A N substitutional on O in ZnInGaO₄ in #160 (ordered model, (3 Ga + 1 Zn)-coordinated O site, neutral, 1 unpaired electron, 1e20 defects/cm³) was studied in PBEsol (partly with r2SCAN force constants) + T-matrix and Boltzmann transport (remark: the same calculation in r2SCAN missed its lab check; leaves out scattering by the defect's spin or reorientation; the real, disordered material conducts heat much less well), where its mean defect-induced phonon scattering rate at 1.5 THz equals 0.40 ns⁻¹ and its mean defect-induced phonon scattering rate at 3 THz equals 15 ns⁻¹.
An Ir substitutional on Ga in ZB GaAs (charge +1, 1 unpaired electron, no free-carrier scattering, 1e20 defects/cm³) was studied in r2SCAN + T-matrix and Boltzmann transport (remark: this method missed its lab check on dopants that give free carriers; the defect's scattering is probably a little low; leaves out scattering by the defect's spin or reorientation; rough, as its electronic state depends on the k-points), where its mean defect-induced phonon scattering rate at 0.5 THz equals 0.62 ns⁻¹, its mean defect-induced phonon scattering rate at 1 THz equals 36 ns⁻¹, its mean defect-induced phonon scattering rate at 1.5 THz equals 160 ns⁻¹, its mean defect-induced phonon scattering rate at 2 THz equals 77 ns⁻¹, its mean defect-induced phonon scattering rate at 3 THz equals 53 ns⁻¹ and its mean defect-induced phonon scattering rate at 4 THz equals 38 ns⁻¹.
A Zr substitutional on Al in α-Al₂O₃ (neutral, 1 unpaired electron, 1e20 defects/cm³) was studied in r2SCAN + T-matrix and Boltzmann transport (remark: this method missed its lab check; leaves out scattering by the defect's spin or reorientation), where its mean defect-induced phonon scattering rate at 2 THz equals 2.1 ns⁻¹, its mean defect-induced phonon scattering rate at 3 THz equals 17 ns⁻¹, its mean defect-induced phonon scattering rate at 4 THz equals 210 ns⁻¹, its mean defect-induced phonon scattering rate at 6 THz equals 230 ns⁻¹, its mean defect-induced phonon scattering rate at 8 THz equals 150 ns⁻¹ and its mean defect-induced phonon scattering rate at 12 THz equals 160 ns⁻¹.
Within HSE06 (partly with r2SCAN force constants) + T-matrix and Boltzmann transport, interstitial Ni in α-Ga2O3 in R-3c (charge +2, 2 unpaired electrons, no free-carrier scattering, 1e20 defects/cm³) (remark: the same calculation in r2SCAN missed its lab check on dopants that give free carriers; the defect's scattering is probably a little low; leaves out scattering by the defect's spin or reorientation) is found to have a mean defect-induced phonon scattering rate at 1.5 THz of 5.2 ns⁻¹, a mean defect-induced phonon scattering rate at 2 THz of 18 ns⁻¹, a mean defect-induced phonon scattering rate at 3 THz of 140 ns⁻¹, a mean defect-induced phonon scattering rate at 4 THz of 150 ns⁻¹, a mean defect-induced phonon scattering rate at 6 THz of 140 ns⁻¹ and a mean defect-induced phonon scattering rate at 8 THz of 170 ns⁻¹.
Within PBEsol (partly with r2SCAN force constants) + T-matrix and Boltzmann transport, interstitial Ni in monoclinic ZrO2 in P21/c (charge +2, no free-carrier scattering, 1e20 defects/cm³) (remark: the same calculation in r2SCAN missed its lab check on dopants that give free carriers; the defect's scattering is probably a little low; the host's anharmonic force constants fit less well than usual) is found to have a mean defect-induced phonon scattering rate at 1.5 THz of 3.1 ns⁻¹, a mean defect-induced phonon scattering rate at 2 THz of 7.2 ns⁻¹, a mean defect-induced phonon scattering rate at 3 THz of 42 ns⁻¹, a mean defect-induced phonon scattering rate at 4 THz of 100 ns⁻¹, a mean defect-induced phonon scattering rate at 6 THz of 130 ns⁻¹ and a mean defect-induced phonon scattering rate at 8 THz of 150 ns⁻¹.
Within PBEsol (partly with r2SCAN force constants) + T-matrix and Boltzmann transport, Se on Si's site in diamond cubic Si in Fd-3m (neutral, 1e20 defects/cm³) (remark: the same calculation in r2SCAN missed its lab check; rough, as its electronic state depends on the k-points; the force constants are rough; sensitive to a small gap between the defect's levels) is found to have a mean defect-induced phonon scattering rate at 1 THz of 0.54 ns⁻¹, a mean defect-induced phonon scattering rate at 1.5 THz of 3.5 ns⁻¹, a mean defect-induced phonon scattering rate at 2 THz of 19 ns⁻¹, a mean defect-induced phonon scattering rate at 3 THz of 200 ns⁻¹, a mean defect-induced phonon scattering rate at 4 THz of 110 ns⁻¹ and a mean defect-induced phonon scattering rate at 6 THz of 140 ns⁻¹.